RPBE//rev-vdW-DF2 run on Si₂H₆* → SiH₃SiH₂* + H* on Rh(211) with 1.7 hfac ligands per nm² preadsorbed, 1.78 nm² cell, hfac: hexafluoroacetylacetonate (remark: the layer has a lower arrangement that the search missed; the search may have missed a lower arrangement of the layer; the saddle is mainly another motion than the bond's breaking) finished: apparent activation barrier, referenced to the gas-phase reactant = 1.09 eV
r²SCAN ΔSCF run on CuAu-I ordered In₀.₅Ga₀.₅As (P-4m2, No. 115), S–vacancy complex (S_As–V_In), In and Ga in alternate (001) planes (the real alloy is mostly random), charge -2, atom: As with 2 Ga at 2.45 Å and 1 In at 2.61 Å, 2.2 Å from the defect (remark: such values missed their lab check; one k-point can split like atoms by about 0.3 eV) finished: As 3d binding energy shift with respect to the pristine bulk = -0.92 eV, initial-state contribution to the As 3d core-level shift relative to the perfect crystal = -0.91 eV, final-state relaxation contribution to the As 3d BE shift from the perfect-lattice value = -0.01 eV
r2SCAN run on Ag (Fm-3m), in shear on (111) along [1-10], other stresses relaxed (remark: so low a stress is rough, and there may be a later peak) finished: shear force per unit deformed area at 1.4% shear strain = 0.25 GPa, shear force per unit deformed area at 3.5% shear strain = 0.62 GPa, shear force per unit deformed area at 7% shear strain = 1.16 GPa, shear force per unit deformed area at 10.5% shear strain = 1.44 GPa, shear force per unit deformed area at 12.2% shear strain = 1.49 GPa, shear force per unit deformed area at 14% shear strain = 1.48 GPa
rev-vdW-DF2 run on C at a subsurface interstitial site of FM Ni(111), C areal density 2.1 nm⁻², energetically preferred site in the top 2.15 Å of the solid (remark: this method missed its lab check on pure metals) finished: E_abs(C) relative to gas-phase CH₄ minus 2 H₂ (negative = energetically favorable) = 1.45 eV, energy referenced to carbon adsorbed on the surface = -0.56 eV
HSE06 run on ZB GaAs, substitutional Hf on the Ga site (Hf_Ga), charge 0, spin 1/2, about D2 symmetry, nucleus: As with 4 Ga at 2.45 to 2.46 Å, 6.2 Å from the atom with the most spin, mean of 4 alike finished: eQV_zz/h at the ⁷⁵As nucleus = -3.70 MHz, EFG asymmetry (Vxx − Vyy)/Vzz = 0.12, Voronoi spin population of the atom = 0.002 electrons
r2SCAN run on an extra F atom in amorphous W36Si14N50, in one cell, at the highest saddle of the easiest endless path, with nearby atoms W 2.11, N 2.20, N 2.25, W 2.29, N 2.30, W 2.48 Å away, without zero-point energy (remark: not checked against measurements; the glass itself settled at a site, which makes this unsure; a most stable site has a host atom moved to another place, and a lower one may have been missed; an unconverged hop may be higher; for H in metallic glasses such barriers are mostly above the measured ones; a learned potential made the glass) finished: diffusion activation energy ED = 3.83 eV
a mean-field microkinetic model on rev-vdW-DF2 (worse than guessing on published processes) run on thermal ALD of CuAl2 on Al-terminated θ-CuAl2(001) from [Cu(iPr-amd)]2, then Al(C2H5)3, doses: 10 Pa for 2 s then 100 Pa for 10 s, with 5 s purges, iPr-amd: N,N'-diisopropylacetamidinate (remark: this model missed its lab check; the precursor already loosens a ligand as it lands; the model has no sink for the precursor's carbon, so any that stays limits growth; saturation is unsure, as dense layers rebuild the surface; the cycles deposit an excess of the co-reactant's metal, with solid C favoured; the co-reactant alone keeps depositing its own metal; not yet steady) finished: net growth per cycle (GPC) of Cu at 300 °C = 0.013 atoms/nm²
RPBE on r²SCAN geometries run on Ni₃Si (Pm-3m, No. 221), Ni diffusion via vacancies, host-atom diffusion (remark: not checked against measurements; an upper bound; activation energies built on it missed their lab check) finished: 3D migration barrier = 0.95 eV
PBEsol ΔSCF on HSE06 geometries run on SiO₂/4H-SiC structure with polar interfaces, C atom (bonded to 1 C at 1.52 Å and 3 Si at 1.97 to 1.98 Å; 1.6 Å from the defect's centre; 3.2 Å into the 4H-SiC from the interface at the C face (000-1) of 4H-SiC) at a Si vacancy (charge +2; 3.8 Å into the 4H-SiC from the interface at the C face (000-1) of 4H-SiC) in a stack (remark: atoms' shifts narrowly missed their lab check; one small model of the interface; atoms move off their sites) finished: C 1s binding energy shift with respect to the same atom without the defect = 1.67 eV, ΔEB^initial(C 1s) vs. the same atom without the defect = 1.93 eV, contribution of final-state screening to the carbon 1s XPS shift compared with the same atom without the defect = -0.26 eV
CCSD(T)//ωB97X-D3(BJ) run on gas-phase dissociative ionization e⁻ + SiCl(OMe)3 → SiCl(OMe)2⁺ + OCH3 + 2 e⁻ (remark: not checked against measurements) finished: 0 K thermochemical threshold energy = 11.97 eV
LC-ωPBE-D3(BJ)/SMD//B3LYP-D4 run on the aqueous cleavage of the Ge-Ge bond of Ge(GeH3)(OH)2-GeH3 (a cluster model of germanium) by OH⁻, 1 further explicit water, etchant at 1 mol/L, associative path (remark: this method missed its lab check; the change with temperature is unreliable; with so few waters the barrier may be far off; ωB97M-V's barriers for Ge and SiGe are far above those from measured etch rates) finished: log10 of the pseudo-first-order Eyring rate constant per bond in s⁻¹ at 80 °C and 1 mol/L etchant = 3.1
HSEsol run on monoclinic HfO₂ (P2₁/c, No. 14), In–Nb complex (In_Hf–Nb_Hf), most stable geometry for each charge state (remark: not checked against measurements) finished: defect relaxation volume in charge state -1 at EF = E_VBM = 3.6 Å^3, relaxation volume (charge state -1, electron reservoir at the CBM) = 1.7 Å^3